Computed values

* Ba2In2AsP (space group Pmn21): SevenNet-0 (machine-learned potential) B<sub>0</sub> 30 GPa
* ordered Ag<sub>3</sub>In<sub>0.5</sub>Al<sub>0.5</sub> (space group P4/mmm), neutral Ag monovacancy (V<sub>Ag</sub>) (next to 8 Ag and 4 Al), 32-atom host supercell: r2SCAN+rVV10+SOC DOS near E<sub>F</sub> (about ±0.4 eV) 0.307 states/eV per atom
* Pt<sub>3</sub>NiO<sub>8</sub> (space group R-3m), nanosheet, layer number N = 1: rVV10 m<sub>e</sub>* 3.87 m0
* Zr<sub>2</sub>W<sub>2</sub>C<sub>3</sub> (space group R-3m): DFT (PBEsol) DOS near E<sub>F</sub> (about ±0.4 eV) 0.312 states/eV per atom
* Ge3Si7 (space group I-4m2), neutral Si vacancy (site 4 of 4), 50-atom cell, Si-rich: DFT (r2SCAN) energy of formation 3.10 eV
* Li<sub>2</sub>MnZrSe<sub>4</sub> (space group P2/m), neutral Mn monovacancy (V<sub>Mn</sub>), 32-atom host supercell: vdW-DF2 (remark: not the ground state) DOS near E<sub>F</sub> (about ±0.4 eV) 0.183 states/eV per atom, spin polarization near the Fermi level 86.49 %, net spin magnetization integrated over the cell 12.99 μ_B, largest local magnetic moment (spin contribution) 4.039 μ_B
* GeTe<sub>2</sub>, thin (001)-oriented layer, around 12 angstroms thick, outermost tellurium swapped out for sulfur: hybrid DFT (HSE06) valence band maximum below the vacuum level 5.46 eV
* AgIn5S4Se4 (space group P-42m), neutral In vacancy (next to 4 S), 28-atom cell: r2SCAN+D3(BJ)-ATM (remark: doubtful) net spin magnetization integrated over the cell 0.333 μ_B, largest local magnetic moment (spin contribution) 0.141 μ_B
* SrMg<sub>2</sub>ScAu<sub>4</sub> (space group R-3m), neutral Mg monovacancy (V<sub>Mg</sub>), 32-atom host supercell: mBEEF DOS near E<sub>F</sub> (about ±0.4 eV) 0.526 states/eV per atom
* α-Ga<sub>2</sub>O<sub>3</sub> (space group R-3c), Se incorporated on the O sublattice (Se<sub>O</sub>), 1/24 substitution: DD-RSH-CAM calculated maximum gap around the Fermi energy 4.336 eV, calculated energy of the lowest unoccupied state relative to the highest occupied state 4.336 eV [measured: undoped Ga2O3 (α, corundum, R-3c): band gap 5.1 eV]
* V3Te (space group Pm-3n), Cr substituting for V, 1 in 24: DFT (PBEsol) DOS near E<sub>F</sub> (about ±0.4 eV) 0.666 states/eV per atom
* GaAlP2 (space group R-3m), (11-20) surface, 5.8 Å film: HISS+SOC valence band maximum below the vacuum level 5.56 eV
* LaPdBi2 (space group C2/m), neutral La interstitial, 32-atom cell, from the pure elements: MACE-MPA-0 (machine-learned potential) energy of formation 0.04 eV
* BaYPt<sub>2</sub>P<sub>2</sub> (space group P-3m1): HSE12s calculated E<sub>g</sub> 0.00 eV
* Zr<sub>2</sub>NiCu (space group P2<sub>1</sub>/m), (001) slab, film thickness 5.9 Å: DFT (r2SCAN) surface energy 2.12 J/m^2
* AgLiCdSiSe<sub>2</sub>S<sub>2</sub> (space group P1): GW (G0W0@r2SCAN) strong-absorption edge at α = 10 × 10⁴ cm⁻¹ 3.820 eV, reflectivity at 589 nm 17.11 %, refractive index n (λ = 589 nm) 2.411, k at 589 nm 0.000, refractive index n (λ = 193 nm) 2.338, k at 193 nm 1.499
* SnZnS<sub>2</sub> (space group Cm): MS-PBEl (remark: doubtful: it includes the strain energy of another functional's geometry) ΔE<sub>f</sub> -0.38 eV/atom
* NiCu<sub>3</sub>Al (space group R3m): DFT (PBEsol) magnetization M 0.02 μ_B/atom
* Mg<sub>2</sub>Ni<sub>3</sub>In (space group P6<sub>3</sub>/mmc), neutral Mg-on-In antisite defect (Mg<sub>In</sub>), 36-atom host supercell: HISS DOS near E<sub>F</sub> (about ±0.4 eV) 0.372 states/eV per atom
* MgNi<sub>2</sub>P<sub>2</sub> (space group I4/mmm), (100) slab, film thickness 9.6 Å: DFT (r2SCAN) work function φ 4.50 eV
* BaAgF<sub>5</sub> (space group P-1): HISS calculated E<sub>g</sub> 4.00 eV
* Zn<sub>8</sub>S<sub>3</sub>O<sub>2</sub>SeTe<sub>2</sub> (space group Pmm2): HSE12s calculated E<sub>g</sub> 0.00 eV
* In<sub>5</sub>Ga<sub>2</sub>As<sub>7</sub> (space group R3m): DFT (PBEsol) elastic modulus C<sub>33</sub> 111.7 GPa, elastic modulus C<sub>44</sub> 25.74 GPa, VRH Poisson's ratio 0.288, Vickers hardness predicted by an empirical model 4.320 GPa
* HfZr<sub>2</sub>TiS<sub>4</sub>O<sub>4</sub> (space group C2): DFT (PBEsol) (remark: doubtful: the cell and its end members may not have kept one structure) formation energy referenced to the C222 phases of HfZr<sub>2</sub>TiO<sub>8</sub> and HfZr<sub>2</sub>TiS<sub>8</sub> 196.7 meV atom⁻¹
* Ag<sub>6</sub>Cu (space group R-3m), neutral Cu interstitial (Cu<sub>i</sub>), Ag-rich limit, 28-atom supercell: DFT (r2SCAN) energy of formation 1.53 eV
* WReTe<sub>4</sub> (space group P-1): OFR2 DOS near E<sub>F</sub> (about ±0.4 eV) 0.339 states/eV per atom
* V7Ru5 (space group Cmmm), (010) surface, 18.9 Å film: DFT (PBEsol) work function φ 4.83 eV
* ScPd5Te (space group P4/mmm), Se substituting for Te, 1 in 4: hybrid DFT (HSE06) ΔE<sub>sub</sub> 0.38 eV
* Cs<sub>2</sub>HgF<sub>6</sub> (space group Fm-3m), neutral F monovacancy (V<sub>F</sub>), 36-atom supercell, elemental reference states: MS-B86bl (remark: doubtful: it includes the strain energy of another functional's geometry) energy of formation 0.25 eV
* YRu<sub>2</sub>Ge<sub>2</sub> (space group I4/mmm), Sb incorporated on the Ge sublattice (Sb<sub>Ge</sub>), 1/10 substitution: DFT (r2SCAN) ΔE<sub>sub</sub> 0.58 eV
* Al<sub>11</sub>InSb<sub>12</sub> (space group Cm): DFT (r2SCAN) (remark: doubtful: it includes the strain energy of another functional's geometry) ΔE<sub>f</sub> 0.08 eV/atom
* Ti<sub>2</sub>Sn<sub>3</sub>S<sub>10</sub> (space group P-3m1), neutral S-on-Sn antisite defect (S<sub>Sn</sub>) (site 2 of 2), 45-atom host supercell: DD-RSH-CAM+SOC calculated maximum gap around the Fermi energy 1.344 eV, calculated energy of the lowest unoccupied state relative to the highest occupied state 1.344 eV